1. NbP (P-6m2, no. 187): GGA-PBE V/N 16.1 Å³ per atom
2. VHfZrNbO8 (I-4, no. 82), P = 3 GPa: MACE-MPA-0 (machine-learned potential) V/N 11.0 Å³ per atom
3. TiMoN2 (P-3m1, no. 164): GGA-PBE V/N 10.0 Å³ per atom
4. MgZnSiO4 (Imma), -0.8% biaxial strain in the (001) plane: MACE-MPA-0 (machine-learned potential) V/N 10.1 Å³ per atom